Within RPBE//rev-vdW-DF2, an adlayer of MoCp on Si-terminated Mo5Si3(110) (1.01 nm² cell) (remark: not checked against measurements; a forced packing, past saturation) is found to have a mean formation energy per adsorbate (5.0 per nm², against Mo(s), CH4(g) and H2(g)) of 7.33 eV.
An oxygen interstitial in Bi3SbTe6 (R-3m) (an ordered alloy) was studied in r2SCAN+rVV10, where its distance from the O atom to its nearest neighbour, Sb (charge 0) equals 2.00 Å and its distance from the O atom to its nearest neighbour, Sb (charge -2) equals 2.07 Å.
A free-standing 1.39 nm thick (111) film of TiAl (P4/mmm) (indices of the four-atom cell, 6 atomic layers, 300 K, current along [11-2]) was studied in r2SCAN meta-GGA (remark: not checked against measurements; a lower magnetic state may have been missed; magnetic here, unlike the bulk, perhaps spuriously), where its ballistic conductance per width equals 8.06 G₀/nm, its ballistic conductance per cross-sectional area equals 0.450 ×10¹⁵ S/m², its ratio to the bulk's ballistic conductance per area equals 0.566, its ratio to the bulk's conductivity (at the same constant relaxation time) equals 0.469 and its share of the ballistic conductance in the majority spin channel equals 56 %.
Within r2SCAN with semicore states, an O atom (bonded to 3 Ga at 1.82 to 1.90 Å) in amorphous Ga-Zn oxide (Ga:Zn = 5:1) (defect-free, quenched sample 6) (remark: such values missed their lab check; a learned potential made the glass) is found to have a quadrupole coupling C_Q of ¹⁷O of 5.11 MHz.
Within r2SCAN meta-GGA, indium-site nickel in ZB indium phosphide (in its lowest form at each charge) is found to have a relaxation volume (charge 0) of -20.5 Å³, a slope of the formation energy with tensile biaxial strain in the (001) plane (charge 0) of 79 meV/% and a slope of the formation energy with tensile strain under uniaxial stress along [110] (charge 0) of 39 meV/%.
Within transition-state theory with Eckart tunneling on PBE0-D3(BJ)//ωB97X-D3(BJ), gas-phase HCl activation by RhH(PF3)3 through oxidative addition to yield RhH2Cl(PF3)3 (remark: the same calculation in ωB97M-V missed its lab check on rates; may be far slower at low pressure) is found to have a log10 of the rate constant in cm³ molecule⁻¹ s⁻¹ (100 °C, high-pressure limit) of -15.4, a log10 of the rate constant in cm³ molecule⁻¹ s⁻¹ (200 °C, high-pressure limit) of -15.0, a log10 of the rate constant in cm³ molecule⁻¹ s⁻¹ (300 °C, high-pressure limit) of -14.7 and a log10 of the rate constant in cm³ molecule⁻¹ s⁻¹ (400 °C, high-pressure limit) of -14.5.
Within r2SCAN meta-GGA, platinum-site vanadium in PtAl2 (platinum dialuminide) (Fm-3m) (rich limits set by the pure elements or spontaneous vacancies, ignoring other compounds) (remark: not checked against measurements) is found to have a solution energy (Pt-rich, V from bulk V) of 4.51 eV and a solution energy (Al-rich, V from bulk V) of 1.61 eV.
an added Si atom in a-Ta4N5 (relaxed from the largest voids, mean over sites) was studied in r2SCAN meta-GGA (remark: this method missed its lab check; a learned potential made the glass; single hops understate the barrier to diffusion), where its barrier of the easiest single hop equals 1.17 eV.
Within r2SCAN+rVV10//rev-vdW-DF2, N2O* dissociation to N2* and O* on the PhEt-covered Mo(110) surface (1.7 PhEt/nm²) (1.75 nm² cell, PhEt: ethylbenzene) (remark: the same calculation in rev-vdW-DF2 missed its lab check on clean surfaces' barriers; it may split as it lands; the layer rearranges into a higher form than its reference, and a lower one may exist; the search may have missed a lower arrangement of the layer; no saddle was found on the path) is found to have an energy of the proposed path's top above the adsorbed reactant of 0.10 eV.
dissociation of adsorbed SiHCl3 into SiHCl2* and Cl* on Si-terminated CoSi2(111) bearing 0.7 ⁱPr-DAD per nm² (1.49 nm² cell, iPr-dad: 1,4-diisopropyl-1,4-diazabutadiene) was studied in RPBE//rev-vdW-DF2 (remark: the clean surface's cell may differ in width), where its energy of the transition state less that on the clean surface, both relative to the gas equals -0.26 eV.
Within r2SCAN+rVV10//rev-vdW-DF2, SiH2Cl2* → SiH2Cl* + Cl* on Ni-precovered, Si-terminated NiSi2(111) (15.6 Ni/nm²) (1.15 nm² cell) (remark: the same calculation in rev-vdW-DF2 missed its lab check on clean surfaces' barriers; it binds differently on the clean surface) is found to have an energy of the transition state less that on the clean surface, both relative to the gas of -2.33 eV.
Interstitial Mg in IrSi (Pnma) was studied in PBEsol on r2SCAN geometries (remark: not checked against measurements; it pushes an atom of Ir off its site), where its solution energy (against bulk Mg) equals 1.84 eV.